Calculated properties

Within HSE06, In2GaAsP2 (space group I-4m2, tetragonal) is found to have a calculated band gap of 1.2 eV.

ordered GaP0.2Sb0.8 (space group R3m, rhombohedral) was studied in r2SCAN, where its density of states within about 0.2 eV of the Fermi level equals 0.033 states/eV per atom.

As5P3 (space group P3m1, trigonal) (uniaxial strain ∥ [11-20]: +2%) was studied in r2SCAN+D3(BJ), where its calculated band gap equals 0.0 eV.

LaMn2Ge2N (space group Cmmm, orthorhombic) (ε_biax = -2% in the (001) plane) was studied in PBEsol, where its lattice constant a equals 5.534 Å, its lattice constant b equals 5.542 Å, its lattice constant c equals 5.600 Å, its density equals 7.891 g/cm³, its mean distance to the nearest neighbour equals 2.274 Å and its shortest distance from La to its first shell of neighbours equals 2.800 Å.